Computed values

A B atom (bonded to 3 F, and to O of the surface) of intact adsorbed BF3 on hydroxylated monoclinic HfO2(-111), with 2.3 terminal OH and 2.3 bridging OH per nm² (coverage 0.76 per nm²) was studied in r²SCAN+rVV10, where its length of the shortest boron–fluorine bond equals 1.34 Å, its largest bond length d(B–F) equals 1.46 Å, its B–O(surf) bond length equals 1.45 Å and its height h above the top non-H atom of the adsorbate-free slab equals 0.4 Å.